Calculated properties

Crystal & System & Method & Remark & Area-normalised count of contacts from film oxygen to electrode rhodium [per nm²] & Shortest contact distance between film O and electrode Rh atoms [Å] & Average length of interfacial contacts between O atoms of the film and Rh atoms of the electrode [Å] & Area-normalised count of contacts from film zirconium to electrode rhodium [per nm²] & Shortest contact distance between film Zr and electrode Rh atoms [Å] & Average length of interfacial contacts between Zr atoms of the film and Rh atoms of the electrode [Å] \\
\hline
short-circuited Rh(111)/Hf0.5Zr0.5O2(111)/Rh(111) capacitor with the film in the ferroelectric Pca2_1 phase & 10 cation planes thick, ordered alloy, fcc Rh strained to fit the film, abrupt single-domain model, polarization counted from cubic fluorite, at the interface that the polarization points away from & r²SCAN+rVV10 & not checked against measurements & 8.8 & 1.98 & 2.12 & 17.7 & 2.93 & 3.46 \\